HSE03 run on rock-salt AgBr [Fm-3m] finished: computed direct band gap = 3.755 eV; vs expt.: AgBr (phase not stated): smallest direct gap = 4.44 eV (4.2 K, exciton peak plus binding energy, optical absorption)
DFT (r2SCAN) run on tetragonal perovskite BaTiO3, +2.4% (110) biaxial strain, out-of-plane dimension fixed (remark: doubtful) finished: direction-averaged hole mass m_h (harmonic mean) = 1.291 m₀
DFT (r2SCAN) run on AuBiS2 [P-6m2] finished: direction-averaged hole mass m_h (harmonic mean) = 0.464 m₀
DFT-LDA run on GeSb2S4, two-dimensional crystal, in-plane uniaxial ε = +1.2%, ⊥ shortest lattice translation (remark: doubtful) finished: work function = 5.36 eV
DFT (PBEsol) run on zinc-blende CdS [F-43m] (remark: doubtful: it includes the strain energy of another functional's geometry) finished: energy relative to wurtzite = 1.49 meV atom⁻¹
DFT (PBEsol) run on Mg2ScGa3O8 [R-3m] finished: V/N = 10.8 Å3/atom
MEAM (force field) run on 2H-SiC, +2% (11-20) biaxial strain, out-of-plane dimension fixed finished: lowest zone-center optical phonon frequency (negative if imaginary) = 267.9 cm^-1
DFT (PBE) run on LuMn2Fe2Ge2 [P2_12_12] finished: heat of formation = -0.30 eV/atom